DFT results

Zr2TiGeO8 in P2, aluminum replacing germanium, 1-in-4 replacement; r2SCAN+rVV10; substitution energy -1.50 eV